Calculated properties

- the reaction Mo((CH3)3CN)2(N(CH3)2)2* + O* → Mo((CH3)3CN)2(CH3NCH2)(N(CH3)2)* + OH* on Mo(110) precovered with 4.6 O per nm², 1.75 nm² cell: rev-vdW-DF2 (remark: this method missed its lab check on clean surfaces' barriers; the clean surface's cell may differ in width) ΔΔE_TS (covered − clean, each vs. gas phase) 0.91 eV